Simulation summary

At the PBE+U level, hexagonal GdGeZn (space group P6<sub>3</sub>/mmc) shows a formation energy of -0.65 eV/atom. At the PET-MAD-S 1.6 (machine-learned potential) level, tetragonal AlGa<sub>2</sub>N<sub>4</sub>Y (space group I-4m2) shows a lowest zone-centre optic mode frequency (negative when imaginary) of -257.9 1/cm. At the DFT (PBEsol) level, tetragonal AlAs<sub>3</sub>In<sub>2</sub> (space group I-4m2) (-3% uniaxial deformation along [110]) shows a lowest zone-centre optic mode frequency (negative when imaginary) of 41.50 1/cm. According to DFT (r2SCAN), tetragonal HfN<sub>2</sub>Nb (space group P4/mmm) (remark: doubtful: it includes the strain energy of another functional's geometry) has a formation energy of -1.58 eV/atom. At the DFT (PBE) level, rhombohedral B<sub>2</sub>GeO<sub>6</sub>Pb (space group R-3) (in the PbB<sub>2</sub>SiO<sub>6</sub> lattice) shows an average distance from each atom to its closest neighbor of 1.539 Å and an average distance from the Ge site to its 6 nearest neighbors of 1.886 Å. At the SevenNet-0 (machine-learned potential) level, Li2VInO4 (space group P2/m) shows a polycrystalline shear modulus in the Voigt-Reuss-Hill approximation of 36.12 GPa and a VRH-averaged elastic modulus E of 96.60 GPa. According to PBE+D3(BJ), orthorhombic plumbous oxide (space group Pmn2<sub>1</sub>) (in the SnO lattice) has an average distance from each atom to its closest neighbor of 2.255 Å. At the PET-OMat-S (machine-learned potential) level, cubic CN<sub>3</sub>Nb<sub>4</sub> (space group Pm-3m) shows a lowest zone-centre optic mode frequency (negative when imaginary) of -239.7 1/cm. At the PET-OMAD-S (machine-learned potential) level, tetragonal Al<sub>2</sub>CuRh (space group P4/mmm) shows a cell volume per atom of 13.0 Å³ per atom. According to MACE-MPA-0 (machine-learned potential), Sr3NP (space group Pm-3m) has a cell volume per atom of 26.2 Å³ per atom. At the DFT (PBE) level, CSi3O8 (space group C2/m) (remark: without LO-TO splitting) shows a highest optical phonon frequency at Γ of 986 1/cm. According to MACE-MPA-0 (machine-learned potential), hexagonal GePt<sub>3</sub>Si<sub>2</sub>Ti<sub>3</sub> (space group P-6) has a B<sub>0</sub> of 163 GPa. According to rigid-ion Morse (force field), trigonal O<sub>8</sub>Si<sub>2</sub>SnTi (space group P3) has a cell volume per atom of 19.5 Å³ per atom. At the SevenNet-l3i5 (machine-learned potential) level, tetragonal NaO<sub>6</sub>Pb<sub>2</sub>Y (space group P4/mmm) shows a formation energy of -1.44 eV/atom. According to PET-OMAD-S (machine-learned potential), Ag6GaSb (space group P-6m2) (remark: without LO-TO splitting) has a highest optical phonon frequency at Γ of 153 1/cm. At the DFT (PBE) level, GaScAl2O6 (space group R3) (+0.8% biaxial strain in the (11-20) plane) shows a lattice constant c of 13.61 Å, a volumetric mass density of 4.409 g/cm3, an average distance from each atom to its closest neighbor of 1.930 Å, a shortest O–neighbor distance in the first coordination shell of 1.894 Å, a longest O–neighbour distance in the first coordination sphere of 2.213 Å and a (11-20) out-of-plane strain of -0.604 %.